Calculated properties

When the reaction O-AlMeCl* + H2O2 → O-AlCl(OOH)* + CH4 (co-reactant's ligand exchange; following O-H* + AlMe2Cl → O-AlMeCl* + CH4; the grafted Al is bonded to one O and one OH of the surface) on (101) face of α-cristobalite (SiO2) bearing 4.9 single silanols (≡Si–OH) per square nanometre (1.63 nm² cell) is calculated with transition-state theory on RPBE//r²SCAN+rVV10 (remark: r2SCAN+rVV10 missed its lab check on barriers), the log10 of the reaction rate per free site (s⁻¹) from the gas phase at 1 Torr and 100 °C is -6.6, the log10 of the reaction rate per free site (s⁻¹) from the gas phase at 1 Torr and 200 °C is -5.1, the log10 of the reaction rate per free site (s⁻¹) from the gas phase at 1 Torr and 300 °C is -4.1, the log10 of the reaction rate per free site (s⁻¹) from the gas phase at 1 Torr and 400 °C is -3.3, the common logarithm of the rate coefficient in s⁻¹ for reaction from the adsorbed state at T = 100 °C is 0.7 and the common logarithm of the rate coefficient in s⁻¹ for reaction from the adsorbed state at T = 200 °C is 3.1.

When the etch step (*Ge)3GeBr + H2O(g) → (*Ge)3Ge(OH) + HBr(g) (H2O replacing Br) on Br-terminated Ge(111) with one Br per top-layer Ge atom (1.25 nm² cell) is calculated with transition-state theory on HSE06-D3(BJ)//r²SCAN+rVV10 (remark: r2SCAN+rVV10 missed its lab check on barriers), the log10 of the reaction rate per free site (s⁻¹) from the gas at 1 Torr and 25 °C is -19.6, the log10 of the reaction rate per free site (s⁻¹) from the gas at 1 Torr and 250 °C is -10.7, the log10 of the reaction rate per free site (s⁻¹) from the gas at 1 Torr and 600 °C is -5.9 and the log10 of the unimolecular rate constant in s⁻¹ at 25 °C, adsorbed state to transition state is -12.6.